Calculated properties

r²SCAN predicts that ErFe2Al (P63/mmc) has a hyperbolic bandwidth of 0.00 eV, a metric chroma (C*) of 3, a color coordinate L* of 79, an a* (redness/greenness) of 3, a b* value of 0.0 and a minimum plasma energy over polarizations of 1.48 eV.

r²SCAN predicts that Nb3P (P42/n) has a hyperbolic bandwidth of 0.00 eV, a metric chroma (C*) of 2, a color coordinate L* of 80, an a* (redness/greenness) of 0.00, a b* value of 2.2 and a minimum plasma energy over polarizations of 1.99 eV.

r2SCAN+rVV10 predicts that Sc2AsTe (R-3m) has a hyperbolic bandwidth of 0.34 eV, a metric chroma (C*) of 1, a color coordinate L* of 64, an a* (redness/greenness) of 0.00, a b* value of -1 and a minimum plasma energy over polarizations of 2.67 eV.

r²SCAN gives Sc2Zr3N4 (P-3m1) a hyperbolic bandwidth of 0.00 eV, a metric chroma (C*) of 18, a color coordinate L* of 66.6, an a* (redness/greenness) of 6, a b* value of 17 and a minimum plasma energy over polarizations of 2.78 eV.

r²SCAN gives BaPd4Ga6 (P-6m2) a hyperbolic bandwidth of 0.00 eV, a metric chroma (C*) of 12, a color coordinate L* of 86, an a* (redness/greenness) of -1, a b* value of 12 and a minimum plasma energy over polarizations of 4.00 eV.

r²SCAN gives TaNi4P2 (P42/mnm) a hyperbolic bandwidth of 0.00 eV, a metric chroma (C*) of 4, a color coordinate L* of 74, an a* (redness/greenness) of 1, a b* value of 3.7 and a minimum plasma energy over polarizations of 2.72 eV.

r²SCAN gives Sc4Sb3Se (Cmmm) a hyperbolic bandwidth of 0.00 eV, a metric chroma (C*) of 1, a color coordinate L* of 69, an a* (redness/greenness) of 0.00, a b* value of 0.0 and a minimum plasma energy over polarizations of 3.42 eV.

r²SCAN predicts that MnPtAl (P63/mmc) has a hyperbolic bandwidth of 0.00 eV, a metric chroma (C*) of 6, a color coordinate L* of 79, an a* (redness/greenness) of 0.00, a b* value of 6 and a minimum plasma energy over polarizations of 6.29 eV.

r2SCAN+rVV10 gives Sc3Rh4 (R-3) a hyperbolic bandwidth of 0.00 eV, a metric chroma (C*) of 7, a color coordinate L* of 76, an a* (redness/greenness) of 5, a b* value of 5 and a minimum plasma energy over polarizations of 2.75 eV.

r²SCAN gives Sc5Sb4S (I4/m) a hyperbolic bandwidth of 0.00 eV, a metric chroma (C*) of 0.0, a color coordinate L* of 71, an a* (redness/greenness) of 0.00, a b* value of 0.0 and a minimum plasma energy over polarizations of 3.08 eV.

r²SCAN gives VO2(B) (C2/m) a hyperbolic bandwidth of 0.08 eV, a metric chroma (C*) of 13, a color coordinate L* of 46, an a* (redness/greenness) of 12, a b* value of -5 and a minimum plasma energy over polarizations of 0.66 eV.

r²SCAN predicts that Sc3CoSi2 (Pnma) has a hyperbolic bandwidth of 0.00 eV, a metric chroma (C*) of 3, a color coordinate L* of 75.3, an a* (redness/greenness) of 0.00, a b* value of 3 and a minimum plasma energy over polarizations of 1.22 eV.